Computed values

[DFT (r2SCAN)] VCrGa (C2/m): formation energy per atom = -0.1 eV per atom